First-principles data

With B2GP-PLYP-D3(BJ)//ωB97X-D3(BJ), we obtain for the gas-phase dissociative ionization e⁻ + SnMe3(GeH3) → SnMe3⁺ + GeH3 + 2 e⁻ (remark: not checked against measurements) a thermochemical threshold at 0 K of 9.16 eV.
With ωB97M-V//ωB97X-D3(BJ), we obtain for the gas-phase ion-pair formation e⁻ + GaHI → GaH⁺ + I⁻ + e⁻ (remark: not checked against measurements) a thermochemical threshold at 0 K of 7.10 eV.
With CCSD(T)//ωB97X-D3(BJ), we obtain for the gas-phase dissociative electron attachment e⁻ + CHF=CF → C2HF⁻ + F (parent molecule: 1,2-difluorovinyl radical) (remark: not checked against measurements) a thermochemical threshold at 0 K of 2.53 eV.
Calculations on the gas-phase dissociative ionization e⁻ + BH(NMe2) → BH + NMe2⁺ + 2 e⁻ with CCSD(T)//ωB97X-D3(BJ) (remark: not checked against measurements; a ground state's spin is unsure; the ion is taken intact, though it has a lower isomer) yield a thermochemical threshold at 0 K of 13.49 eV.
Calculations on the gas-phase electron-impact dissociative ionization BF2(NH3) + e⁻ → F⁺ + BF(NH3) + 2e⁻ with B2GP-PLYP-D3(BJ)//ωB97X-D3(BJ) (remark: not checked against measurements; a ligand is only loosely held, with no true bond) yield a thermochemical threshold at 0 K of 22.97 eV.
Calculations on the gas-phase dissociative ionization e⁻ + Sb(OEt)3 → Sb(OEt)2 + OEt⁺ (rearranged) + 2 e⁻ with ωB97M-V//ωB97X-D3(BJ) (remark: not checked against measurements) yield a thermochemical threshold at 0 K of 9.48 eV.
Calculations on the gas-phase dissociative electron attachment e⁻ + MoMeF5 → MoMeF4⁻ + F with ωB97M-V//ωB97X-D3(BJ) (remark: not checked against measurements) yield a thermochemical threshold at 0 K of 0.27 eV.
Calculations on the electron-impact fragmentation of Ru(O)H2 gas into the cation Ru(O)H⁺ and the atomic anion H⁻ with CCSD(T)//ωB97X-D3(BJ) (remark: not checked against measurements; some of this molecule's thresholds have a large triples correction; a ground state's spin is unsure) yield a thermochemical threshold at 0 K of 11.08 eV.
Calculations on the loss of Cl⁻ from CuHCl on gas-phase electron attachment to leave neutral CuH with ωB97M-V//ωB97X-D3(BJ) (remark: not checked against measurements) yield a thermochemical threshold at 0 K of -1.08 eV.
Calculations on the gas-phase electron–MoOClBr collision process yielding the MoOBr⁺ fragment ion, a neutral Cl atom and 2 free electrons with r²SCAN-D4//ωB97X-D3(BJ) (remark: not checked against measurements) yield a thermochemical threshold at 0 K of 12.70 eV.
Calculations on the gas-phase dissociative ionization e⁻ + SiEt(OMe) → SiEt + OCH3⁺ (rearranged) + 2 e⁻ with B2GP-PLYP-D3(BJ)//ωB97X-D3(BJ) (remark: not checked against measurements) yield a thermochemical threshold at 0 K of 11.85 eV.
With PBE0-D3(BJ)//ωB97X-D3(BJ), we obtain for the gas-phase ion-pair formation e⁻ + HfCl3(NMe2) → HfCl2(NMe2)⁺ + Cl⁻ + e⁻ (remark: not checked against measurements) a thermochemical threshold at 0 K of 8.51 eV.